BaAu5 (space group P6/mmm)
functional: r2SCAN
N(E) within ~0.2 eV of E_F: 0.458 states/eV per atom

N2 Nb1 V1 (space group Pmm2)
functional: PBEsol
N(E) within ~0.2 eV of E_F: 0.136 states/eV per atom

Sc2Ru4GaTl (space group P4/mmm)
functional: MS2
N(E) within ~0.2 eV of E_F: 1.106 states/eV per atom

Ta2CoAl4 (space group Cm)
functional: MS-PBEl
N(E) within ~0.2 eV of E_F: 0.394 states/eV per atom
electron spin polarization in an energy window around E_F: -4.17 %
largest on-site spin moment: 1.391 Bohr magnetons

Nb2AuC (space group P63/mmc), +1% biaxial strain in the (11-20) plane
functional: vdW-DF2
N(E) within ~0.2 eV of E_F: 0.559 states/eV per atom

tetragonal Mo2N
functional: HSE06
N(E) within ~0.2 eV of E_F: 0.536 states/eV per atom

Mg2LuAu2Ga2 (space group R-3m)
functional: r2SCAN
N(E) within ~0.2 eV of E_F: 0.402 states/eV per atom

CrB-type YGe
functional: BEEF-vdW
N(E) within ~0.2 eV of E_F: 0.519 states/eV per atom
mean Fermi speed: 4.633 10⁵ m/s

Mn1 Ni6 Zn1 (space group P-6m2), -2.4% [1-100] uniaxial strain
functional: r2SCAN
N(E) within ~0.2 eV of E_F: 0.654 states/eV per atom
electron spin polarization in an energy window around E_F: -47.97 %
largest on-site spin moment: 3.630 Bohr magnetons
stress along the uniaxial loading direction (positive for tension): -5.137 GPa

Co3 Fe4 Pt2 (space group Imm2)
functional: PBEsol
N(E) within ~0.2 eV of E_F: 0.845 states/eV per atom
electron spin polarization in an energy window around E_F: -53.23 %
largest on-site spin moment: 2.801 Bohr magnetons

Co2 Ni1 Zr2 (space group Immm), -0.8% equibiaxial strain in (001)
functional: TM
N(E) within ~0.2 eV of E_F: 1.148 states/eV per atom

Ca2 Mg1 O6 Rh1 (space group R-3), -1.2% equibiaxial strain in (0001)
functional: OFR2
remark: not the ground state
N(E) within ~0.2 eV of E_F: 0.299 states/eV per atom
electron spin polarization in an energy window around E_F: 13.07 %
largest on-site spin moment: 1.269 Bohr magnetons

Al2 La1 Y1 (space group Amm2)
functional: r2SCAN
N(E) within ~0.2 eV of E_F: 0.916 states/eV per atom
mean Fermi speed: 3.102 10⁵ m/s

Co2 Ta1 (space group Fd-3m), biaxially strained by +1.5% in the (001) plane, cell otherwise fixed
functional: r2SCAN
N(E) within ~0.2 eV of E_F: 0.819 states/eV per atom
electron spin polarization in an energy window around E_F: 20.33 %
largest on-site spin moment: 1.543 Bohr magnetons

Ga1 Pd1 Zr6 (space group Pm-3)
functional: LAK
N(E) within ~0.2 eV of E_F: 1.116 states/eV per atom

Ga4 In1 N2 P2 Sb1 (space group Cm)
functional: PBEsol
N(E) within ~0.2 eV of E_F: 0.082 states/eV per atom